Simulation summary

## ZnPd3O7 in P-1
r²SCAN results
formation energy: -0.66 eV/atom

## TbInF4 in Cm
r²SCAN results
formation energy: -3.52 eV/atom